DFT results

| Compound | Symmetry | System | Functional | Remark | Result | measured |
|---|---|---|---|---|---|---|
| metallic rhodium (Rh) | Fm-3m, #225 | cleavage fracture on a (111) plane decorated with Ca_Rh substitutional defects, 4.0 Ca per nm² or 1 per 4 primitive cells of the plane, neutral cell, cut between atomic planes 2.19 Å apart, with Ca on the relaxed surface after cleaving | r2SCAN | r2SCAN probably overstates the clean faces' magnetism | WF (of the face with Ca) 3.0 eV | - |
| 1 ML pseudomorphic Cu/Pt(111) | - | - | PBEsol | the added element's arrangement is assumed | WF 4.7 eV | - |
| tungsten (W) | Im-3m, #229 | (411)-oriented surface, unreconstructed, vicinal to (211) | RPBE on rescaled PBEsol geometries | not checked against measurements | WF 3.9 eV | work function = 4.4 eV ((411) face, annealed tip) |
| two layers of pseudomorphic Zn on Cu(100) | - | - | RPBE | the added element's arrangement is assumed | WF 4.2 eV | - |